DFT (r2SCAN) run on CoCu2Al, (11-20) thin film, ~8 Å thick finished: magnetic moment = 0.4 μB per atom
DFT (PBEsol) run on Co2Pt3Ni (#164), (0001) slab, 12.9 Å slab finished: magnetic moment = 0.9 μB per atom
hybrid DFT (HSE06) run on Tl2MnCl2Br4 (#139), (101) slab, 17.1 Å slab finished: magnetic moment = 0.3 μB per atom
DFT (r2SCAN) run on MnPd3Zn4 (#123) finished: magnetic moment = 0.5 μB per atom
DFT (PBEsol) run on RbUAuSe3 (#63), (110) slab, 11.9 Å slab finished: magnetic moment = 0.3 μB per atom
AM05 run on Mg2Ga2AlVS6Se2 (#8) finished: magnetic moment = 0.1 μB per atom
HISS run on Co8Au (#139), (001) slab, 5.3 Å slab (remark: doubtful: the cells may be in different spin or electronic states, so their differences needn't come from the stated change) finished: magnetic moment = 1.8 μB per atom
r2SCAN+rVV10 run on MnPt2Zn8 (#71), (001) slab, 10.5 Å slab (remark: not the ground state) finished: magnetic moment = 0.3 μB per atom
DFT (r2SCAN) run on Y2Fe3Si (#194), (10-10) slab, 4.4 Å slab finished: magnetic moment = 1.1 μB per atom
DFT (r2SCAN) run on VCrMoMn3 (I4/mmm) (remark: doubtful) finished: magnetic moment = 1.4 μB per atom
vdW-DF2 run on Co4Ni3 (#71), (100) slab, 3.6 Å slab finished: magnetic moment = 1.3 μB per atom
DFT (r2SCAN) run on PdCrO4 (#65), (010) slab, 9.5 Å slab finished: magnetic moment = 0.2 μB per atom
hybrid DFT (HSE06) run on Sr3Fe2PbO9 (#164) finished: magnetic moment = 0.5 μB per atom
hybrid DFT (HSE06) run on Co2PtNi2 (#139) (remark: doubtful: the run may have ended in a false, metastable or unconverged electronic or spin state) finished: magnetic moment = 1.2 μB per atom
DFT (r2SCAN) run on TiFe2Co5 (#139), (100) slab, 7.7 Å slab (remark: doubtful) finished: magnetic moment = 1.7 μB per atom
BEEF-vdW run on Fe3Co2Ni7 (#5), (001) slab, 18.1 Å slab finished: magnetic moment = 1.3 μB per atom
DFT (LDA) run on RbKMoCl4Br2 (#5) finished: magnetic moment = 0.2 μB per atom
DFT (PBEsol) run on Pb2HfRuO6 (#87), (100) slab, 5.6 Å slab finished: magnetic moment = 0.0 μB per atom
DFT (LDA) run on MnAg2Au6Cu2 (#12) finished: magnetic moment = 0.4 μB per atom
PBEsol+SOC run on CeRuAsO (#129), (101) slab, 7.2 Å slab finished: magnetic moment = 0.1 μB per atom
hybrid DFT (HSE06) run on Fe5GaAl4 (P4/mmm), (110) surface, 6.0 Å film finished: magnetic moment = 1.3 μB per atom
hybrid DFT (HSE06) run on trirutile Ta2VO6, (100) slab, 9.5 Å slab (remark: not the ground state) finished: magnetic moment = 0.3 μB per atom
LDA+U run on TiVO4 (#44), (010) slab, 7.5 Å slab finished: magnetic moment = 0.2 μB per atom
DFT (r2SCAN) run on V2Se3 (#8), (010) slab, 5.2 Å slab finished: magnetic moment = 0.4 μB per atom